Task: estimate the G0W0@r2SCAN result for Cd2Ge2As3P (C2, no. 5) (start: r²SCAN, carriers: electrons).
Answer: G0W0 electron effective mass along the lightest direction 0.05 m_0, largest principal electron effective mass (G₀W₀) 0.06 m_0, electron DOS effective mass (G0W0) 0.05 m_0, assured electron DOS mass mde from one-shot GW 0.05 m_0, G₀W₀ conduction-band complexity factor 0.9 and assured electron complexity factor (G0W0) 0.9